First-principles data

compound & space group & theory & remark & undoped carriers of each sign (300 K) [per cm³] & undoped carriers of each sign (600 K) [per cm³] & undoped carriers of each sign (900 K) [per cm³] \\
\hline
HgCd$_5$O$_6$ & C2/m, #12 & r2SCAN+SOC & The undoped crystal's own electrons and holes change the coefficient by 10 μV/K or more up to 10²¹ per cm³ at 300 K, up to 10²¹ at 600 K and up to 10²¹ at 900 K, and the second set's often at heavier doping and lower temperature too. Those values hang on the overlap, and on giving electrons and holes the same relaxation time. r2SCAN can close a real gap & 9.6e+19 & 1.3e+20 & 1.7e+20 \\